Calculated properties

PBEsol on HSE06 geometries gives the H_i–Vac_N complex in wurtzite gallium mononitride (charge +1, spin 1/2, about Cs symmetry, nucleus: Ga with 1 H at 1.79 Å and 3 N at 1.90 to 1.91 Å, 3.46 Å from the atom with the most spin) (remark: this charge is never the stable one) a ⁶⁹Ga quadrupole coupling constant of 52.7 MHz and a ∫(ρ↑ − ρ↓) dV over the atom's Voronoi cell of 0.017 electrons.

optB88-vdW//rev-vdW-DF2 predicts that the reaction Rh(CH2CHCH2)(CO)2(g) + 5/2 chd(g) → Rh(s) + 5/2 C6H6(g) + CH3CHCH2(g) + 2 CO(g) + 2 H2(g) (chd: 1,3-cyclohexadiene) (remark: this method missed its lab check, putting depositions too far uphill) has a ΔE_elec of reaction of 0.06 eV, a thermodynamic driving force as ΔG of reaction at 200 °C, each gas at 1 bar of -2.84 eV, a thermodynamic driving force as ΔG of reaction at 300 °C, each gas at 1 bar of -3.34 eV and a thermodynamic driving force as ΔG of reaction at 400 °C, each gas at 1 bar of -3.85 eV.

rev-vdW-DF2//r2SCAN+rVV10 gives the removal of one surface atom as H2O(g) on initially bare amorphous InGaZnO4 surface at an adsorbed HF coverage of 7.7 nm⁻² (1.16 nm² cell) (remark: not checked against measurements; a rebuilt layer, which a real surface needn't reach; an upper bound; one patch of a glass that a learned potential made) a minimum removal energy over the sites sampled, any ligands coming from the surface of 1.02 eV.

r2SCAN-D4//ωB97X-D3(BJ) gives the gas-phase dissociation CH2FCH=CH2 → C2H3 + CH2F (parent molecule: 3-fluoropropene) (remark: not checked against measurements) a bond dissociation energy at 0 K of 3.98 eV.

r2SCAN+rVV10 gives the reaction SiMe3(NMe2) → SiMe3* + NMe2* (opening one of the surface's Si-O bonds; SiMe3(NMe2) = (dimethylamino)trimethylsilane) on fluorine-functionalized amorphous SiO2 at a coverage of 4.1 F/nm² (1.45 nm² cell) (remark: an unconfirmed saddle; one patch of a glass that a learned potential made; the slab has a lower form) a partial charge of the reacting O atom at the transition state from Bader analysis of -1.69 e and a partial charge of the reacting N atom at the transition state from Bader analysis of -1.48 e.

PBEsol ΔSCF on HSE06 geometries gives an O atom (bonded to 2 Si at 1.62 to 1.64 Å with an angle of 144°; 3.5 Å from the defect's centre; 2.8 Å into the Si from the interface) at a regular Si-Si bond with added H (charge 0; spin moment 1 μB; 1.8 Å into the Si from the interface) in a stack of SiO2 film on the Si(001) substrate in model 2 (remark: atoms' shifts narrowly missed their lab check; one small model of the interface; the mean of any spin-split line; atoms move off their sites; the passivant doesn't stay bonded at the defect; the named bond stays whole, and another breaks) a XPS binding-energy shift of O 1s from the same atom's defect-free value of -0.10 eV.

PBE0-D3(BJ)/SMD//B3LYP-D4 predicts that the aqueous cleavage of the Hf-O bond of Hf(OH)3-OAl(OH)2(H2O) (a cluster model of doped or mixed HfO2) by H3PO4 (3 further explicit waters, etchant at 1 mol/L, a path on which the metal first binds the new group) (remark: this method missed its lab check; includes the metal's uptake of water; the metal may hold too few waters; forms with a further bridge, which can be much lower, were left out) has a relative Gibbs energy of the pre-reactive complex (25 °C, separated reactants as zero) of -39.0 kJ/mol, a ΔG of the first intermediate (bond unbroken, new non-aqua ligand on the metal) vs. separated reactants at 25 °C of -65.7 kJ/mol, a free energy of the hydrogen-transfer transition state TS2 with respect to the isolated reactants at 25 °C of -43.3 kJ/mol, a Gibbs free energy change at 25 °C from the separated reactants to the second intermediate, with the bond intact and a new non-water ligand on the metal center of -111.9 kJ/mol, a ΔG‡ for Hf-O bond cleavage via TS3 measured from the separated reactants at 25 °C of -59.8 kJ/mol and a product-complex free energy at 25 °C, referenced to the free reactants of -68.5 kJ/mol.

r2SCAN+rVV10 gives polar orthorhombic HfO2 (space group 29) with cation-site Ca at 3.12% and compensating O vacancies on 1.56% of the O sublattice (clamped to the polar phase's (001) plane at +1% biaxial strain, in its own lowest orientation, one quasi-random Hf31CaO63 cell) (remark: not checked against measurements) a min(a_pc, b_pc, c_pc) of 5.000 angstrom, an intermediate pseudocubic lattice constant of 5.071 angstrom and a largest pseudocubic lattice parameter of 5.288 angstrom.

r2SCAN with HSE06 band edges gives P_B in c-boron nitride (remark: an unsure finite-size correction; such peaks were too low in GaN) a free-to-bound emission peak (radiative hole capture, initial q = +1) of 2.84 eV.

scalar-relativistic ωB97M-V predicts that a two-atom system of uncharged Na and Y in free space (lowest electronic state found, relative to the separate atoms) (remark: not checked against measurements) has an interaction potential at an internuclear distance of 1.1 Å of 58.01 eV, an interaction potential at an internuclear distance of 1.2 Å of 40.77 eV, an interaction potential at an internuclear distance of 1.3 Å of 28.74 eV, an interaction potential at an internuclear distance of 1.4 Å of 20.41 eV, an interaction potential at an internuclear distance of 1.5 Å of 14.37 eV and an interaction potential at an internuclear distance of 1.6 Å of 10.10 eV.

r2SCAN+rVV10//rev-vdW-DF2 predicts that adsorbed CH2CCHCCH on Mo(321) (remark: the same calculation in rev-vdW-DF2 missed its lab check on binding energies) has a G_ads (harmonic), 10 Pa, 200 °C of -4.91 eV, a G_ads (harmonic), 10 Pa, 300 °C of -4.59 eV and a G_ads (harmonic), 10 Pa, 400 °C of -4.28 eV.

ωB97M-V//ωB97X-D3(BJ) predicts that the gas-phase dissociative ionization e⁻ + HfMe → Hf⁺ + CH3 + 2 e⁻ (remark: not checked against measurements; spin-contaminated; an atom's spin-orbit lowering may be too small) has a thermochemical onset at 0 K of 9.43 eV.

HSE06 predicts that the H_i–Si_N complex in β-trisilicon tetranitride (charge +1, spin 1/2, on the N site with 3 Si at a mean 1.74 Å, about Cs symmetry, nucleus: H with 1 Si at 1.47 Å, part of the defect, 1.47 Å from the atom with the most spin) (remark: this charge is never the stable one) has an isotropic component of the ¹H hyperfine tensor of -14.7 MHz, a T(¹H) (A∥ = A_iso + 2T) of 3.78 MHz, a ∫(ρ↑ − ρ↓) dV over the atom's Voronoi cell of 0.002 electrons and a s contribution to the site's PAW-sphere spin magnetisation of -0.004 electrons.

RPBE + transition-state theory with r2SCAN vibrations predicts that Pd2Al3 (P-3m1) (0.2 at.% excess Pd) (remark: the same calculation in r2SCAN missed its lab check on diffusion in compounds; a lower path may exist) has an in-plane (basal) diffusion activation energy Q at 300 °C for net transport of entire formula units (not tracer diffusion) of 1.87 eV, a base-10 logarithm of the in-plane (basal) formula-unit diffusion coefficient for net, non-tracer transport, in cm²/s, at 100 °C of -27.6, a base-10 logarithm of the in-plane (basal) formula-unit diffusion coefficient for net, non-tracer transport, in cm²/s, at 300 °C of -18.8 and a base-10 logarithm of the in-plane (basal) formula-unit diffusion coefficient for net, non-tracer transport, in cm²/s, at 400 °C of -16.3.

HSE06 on r2SCAN geometries gives an O atom (bonded to 3 In; to 3 In and 1 Ga without the defect; 2.91 Å from the defect) at an O vacancy (charge +2; the missing O was bonded to 3 In and 1 Zn; nearest metals In at 2.3 Å, In at 2.4 Å, In at 2.4 Å, Zn at 2.7 Å and Ga at 3.6 Å) in amorphous In-Ga-Zn-O (In:Ga:Zn = 4:1:1) (remark: such values missed their lab check; a learned potential made the glass; includes a lasting rearrangement of the glass) an electric quadrupole coupling constant C_Q of the O-17 nucleus of 5.14 MHz.

a collision-limit estimate on PBE0-D3(BJ) predicts that the gas-phase reaction HfCl4(OH2) → HfCl4 + H2O (remark: not checked against measurements) has an upper bound on log10(k∞/s⁻¹) at 200 °C of 9.9, an upper bound on log10(k∞/s⁻¹) at 300 °C of 10.9 and an upper bound on log10(k∞/s⁻¹) at 400 °C of 11.6.

r2SCAN-D4//ωB97X-D3(BJ) predicts that the gas-phase ion-pair formation e⁻ + W(CO)5(N2) → W(CO)4(N2)⁻ + CO⁺ + e⁻ (remark: not checked against measurements) has a thermochemical onset at 0 K of 13.60 eV.

LC-ωPBE-D3(BJ)/SMD//B3LYP-D4 gives HF-induced splitting of SiF3-OSi(OSiH3)3 (SiO2 model cluster) at its Si–O bond under aqueous conditions (3 further explicit waters, etchant at 1 mol/L, associative path) (remark: this method missed its lab check) a relative Gibbs energy of the pre-reactive complex (25 °C, separated reactants as zero) of 31.5 kJ/mol, a Gibbs free energy of the first transition state (Si-F bond formation and H transfer) relative to the separated reactants at 25 °C of 33.3 kJ/mol, a free-energy difference at 25 °C (first intermediate, an adduct, minus separated reactants) of -7.7 kJ/mol, a ΔG_TS2 relative to the free reactants (Si-O bond forming, T = 25 °C) of 14.2 kJ/mol, a second-intermediate free energy referenced to the free reactants (adduct, 25 °C) of 5.5 kJ/mol and a Gibbs energy of the third reaction intermediate (adduct) minus the summed Gibbs energies of the individual reactants at 25 °C of -3.1 kJ/mol.

PBE0-D3(BJ) gives the gas-phase reaction PH2(OMe) → PH + MeOH (remark: not checked against measurements; the products need a change of spin) a Δ‡H at 298 K (one step) of 260.2 kJ/mol and an activation entropy ΔS‡ at T = 298 K and p = 1 bar for a single step of 7 J/(mol K).

GGA-PBEsol gives He migration by the interstitial mechanism in C (Fd-3m) (path: the lowest for long-range travel, charge 0) (remark: the same calculation in r2SCAN missed its lab check) a lowest principal value of the elastic dipole difference, saddle point minus orientation-averaged ground state (positive = expansive) of -13.0 eV, an intermediate principal value of the saddle-point elastic dipole tensor relative to the orientation-averaged ground state (positive = expansive) of 11.0 eV and a highest principal value of the activation elastic dipole tensor (saddle point minus orientation-averaged ground state, positive for expansion) of 11.0 eV.

harmonic transition-state theory on r2SCAN+rVV10//rev-vdW-DF2 gives the reaction CHCHCHCHCHC* → CHCHCH* + CHCHC* on Si-terminated tetragonal MoSi2(112) (remark: the same calculation in rev-vdW-DF2 missed its lab check on barriers) a log10 of the forward rate constant in s⁻¹ at 200 °C of -2.9, a log10 of the forward rate constant in s⁻¹ at 300 °C of -0.2, a log10 of the forward rate constant in s⁻¹ at 400 °C of 1.8 and a log10 of the reverse reaction rate per site in s⁻¹ at unit coverages and 300 °C of -1.7.

ωB97M-V/SMD//B3LYP-D4 gives the third intermediate in the aqueous cleavage of the Si-N bond of Si(NH2)(OH)2-NH2 (a cluster model of silicon nitride) by water (3 further explicit waters, in pure water, associative path; at this point: adduct) a Si-N WBO (bond to leaving group) of 0.39, a partial charge on the central Si from IAO population analysis of 1.81 e and an IAO charge on the leaving N of -0.77 e.

rev-vdW-DF2 predicts that C substituting for one W atom at a depth of 1.5 Å in W(100) (C relaxes off the site) (remark: this method missed its lab check on pure metals; metastable, as a structure with a displaced host atom lies over 1 eV lower) has a formation energy of substitutional C at the W site with respect to CH4(g) − 2 H2(g) and W(s) of 1.64 eV and an E_segr from a like site at 4.6 Å depth to this site (negative if exothermic) of -2.39 eV.

LAK on r2SCAN geometries gives an O atom (of a hydroxyl; neighbours Zn at 2.11 Å (which has 4 O), In at 2.22 Å (4 O), In at 2.26 Å (7 O); H at 0.967 Å; 0.97 Å from the defect) at interstitial H (charge -1; as a hydroxyl; nearest metals Ga at 2.4 Å, In at 2.5 Å, In at 2.6 Å, Zn at 2.7 Å and In at 3.0 Å) in amorphous In-Ga-Zn-O (In:Ga:Zn = 2:1:1) (remark: such values missed their lab check; a learned potential made the glass; it may ionize in a larger cell; metals trap two of the electrons, and in HSE06 such forms are almost never as stable as charge +1) an electric quadrupole coupling constant C_Q of the O-17 nucleus of -5.95 MHz and an electric field gradient asymmetry parameter of 0.52.